Simulation summary

Calculations on bilayer 1T-SnS2 with antiparallel AbC–CbA stacking order (compressive normal stress of 4 GPa across the layers, letters run bottom to top, capital letters denote anions) with optB86b-vdW (remark: not checked against measurements; sensitive to the choice of valence shells) yield a H − H(AbC AcB) of 296.18 meV per unit cell and a vdW gap d_vdW (atomic plane to atomic plane) of 3.254 Å.